Q: What does r2SCAN give for Sn7STe6 (space group R-3m) (remark: without LO-TO splitting)?
A: The maximum zone-center phonon frequency (no LO-TO splitting) is 183 cm⁻¹.

Task: estimate the PBEsol result for tetragonal GaCuMg₂Se₄ (space group I4̄2m).
Answer: hole conductivity effective mass (directional harmonic mean) 0.423 m0, polycrystalline shear modulus in the Voigt-Reuss-Hill approximation 19.79 GPa, E_Hill 53.25 GPa, elastic stiffness coefficient c11 72.10 GPa and elastic stiffness coefficient c12 50.07 GPa

Task: estimate the PET-OMat-S (machine-learned potential) result for orthorhombic BiCdSr₂Sb (space group Cmc2₁).
Answer: lowest zone-center optical phonon frequency (negative if imaginary) 41.97 cm⁻¹

Q: What does HSE06 give for orthorhombic FeMnNb₄Ta₄ (space group Cmmm)?
A: The mean atomic volume is 16.3 Å^3/atom.